r2SCAN+rVV10 gives NiO2Pd (I4_122, tetragonal) (remark: doubtful: it includes the strain energy of another functional's geometry) an enthalpy of mixing ΔH_mix from the P42/mmc end members PdO and NiO of 24.95 meV/atom.